First-principles data

rutile VO2(100) surface [#136], 9.1 Å thick film; GGA-PBEsol (remark: doubtful); electron work function: 5.74 eV; vs measured: VO2 (P21/c): work function 4.81 eV
RuCo3Ni2 [Pmmm], (110) surface, 8.1 Å film; r²SCAN (remark: doubtful); electron work function: 5.07 eV
Sc3Al, (111)-oriented film, roughly 10 Å in thickness, outermost Sc sites occupied by Zr; GGA-PBE; electron work function: 4.15 eV
ordered W0.5Mo0.5Si2(110) surface [#67], 5.9 Å thick film; GGA-PBE; electron work function: 4.82 eV
AuGa(001) surface [#62], 9.7 Å thick film; optB88-vdW; electron work function: 4.34 eV
LaCo2Ge2 [I4/mmm], (100) surface, 4.0 Å film; r²SCAN; electron work function: 3.98 eV
ordered Sc0.5In0.5N, (11-20)-oriented film, approx. thickness: 8 Å, orientation: {110} (parent cubic basis), substitution: Sb for outermost N; rev-vdW-DF2; electron work function: 4.39 eV
KVSe2(001) surface [#15], 10.4 Å thick film; GGA-PBEsol; electron work function: 3.88 eV
beta-MoNi4(110) surface, 12.2 Å thick film; GGA-PBEsol; electron work function: 4.64 eV
TaN, (10-10)-oriented film, roughly 8 Å in thickness, outermost Ta sites occupied by Hf; r²SCAN; electron work function: 4.01 eV
HfSnSeSTe2, 2D slab; PW91; electron work function: 5.56 eV
MgPt2Al, (001) film, about 10 Å thick (on the ordered crystal's own axes); optB88-vdW; electron work function: 3.80 eV
Zr2CN [R-3m], (10-10) surface, 4.7 Å film; GGA-PBE; electron work function: 3.63 eV
Nb2C, (10-10)-oriented film, roughly 8 Å in thickness, outermost Nb sites occupied by Mo; GGA-PBE; electron work function: 3.79 eV
rock-salt ZrN [Fm-3m], (110) surface, 8.1 Å film; GGA-PBEsol; electron work function: 2.94 eV; vs measured: ZrN (Fm-3m): work function 3.9 eV
Al8Te4SeS3, neutral Al vacancy (site 3 of 4) in a sheet, 32-atom cell; MS2 (remark: doubtful); electron work function: 4.96 eV
ordered HfS0.5SeTe0.5 [#6], 2D slab, 1L nanosheet; DFT-LDA (remark: doubtful); electron work function: 5.06 eV
Be2GaTi3 [P-3m1], (10-10) surface, 11.0 Å film; GGA-PBE; electron work function: 3.53 eV
MoCrAl(110) surface [#107], 6.6 Å thick film; GGA-PBE (remark: doubtful); electron work function: 4.79 eV
TiGeSi [Fdd2], (110) surface, 6.4 Å film; DFT-LDA; electron work function: 4.48 eV
B2 FeRh [Pm-3m], (110) surface, 17.0 Å film; optB88-vdW; electron work function: 4.77 eV
V3CN2(10-10) surface [#164], 7.6 Å thick film; DFT-LDA; electron work function: 4.65 eV
YB12(001) surface [#225], 3.7 Å thick film; GGA-PBEsol; electron work function: 5.88 eV; vs measured: YB12 (Fm-3m): work function 4.6 eV
Co3B(010) surface [#62], 9.8 Å thick film; r²SCAN; electron work function: 4.09 eV